Crystal & Symmetry & Method & IP [eV] \\
\hline
(010)-oriented Li$_2$Si$_2$O$_5$ surface & Ccc2 & r2SCAN & 6.6 \\